| formula | symmetry | case | method | remark | result |
|---|---|---|---|---|---|
| BaSrCdB2O6 | Cm | - | LDA | doubtful | hole conductivity effective mass (directional harmonic mean) 1.304 m_0 |
| MgCd2ZnO4 | P3m1 | - | LDA | doubtful: it includes the strain energy of another functional's geometry | enthalpy of formation -1.69 eV per atom |
| NaLi3TiS4 | P-43m | - | PET-MAD-S 1.6 (machine-learned potential) | - | bulk elastic modulus 24 GPa |
| K2Te (dipotassium telluride) | Fm-3m | +3% uniaxial strain along [001] | MN12-SX | - | calculated lowest direct band-gap energy E_dir 2.207 eV |
| MgZn5Se4Te2 | P31m | - | r²SCAN | - | average volume per atom 25.3 A^3/atom |
| NbPd2Al | P4/mmm | - | SevenNet-0 (machine-learned potential) | - | lowest zone-center optical phonon frequency (negative if imaginary) 74.93 cm⁻¹ |
| Mg2SnSiN4 | I-42m | at 10 GPa | HSE06 | - | calculated band gap 3.07 eV |
| Cd2STe | R3m | - | AM05 | doubtful: the gap is so narrow that the bands may be crossed or inverted | calculated lowest direct band-gap energy E_dir 0.141 eV |